## hexagonal zirconium monoxide (10-11) surface, t_film = 7.8 Å
GGA-PBEsol results
surface energy: 1.73 J/m2

## orthorhombic NbTi2Si6 (001) surface in C222, t_film = 6.6 Å
BEEF-vdW results
work function: 4.12 eV

## tetragonal Zn2AgMg (100) surface in I-4m2, t_film = 8.2 Å
HISS results
density of states within about 0.2 eV of the Fermi level: 0.260 states/eV per atom

## orthorhombic MgSi2O5 (001) surface in Cmcm, t_film = 14.4 Å
HSE06 results
calculated smallest direct gap: 5.324 eV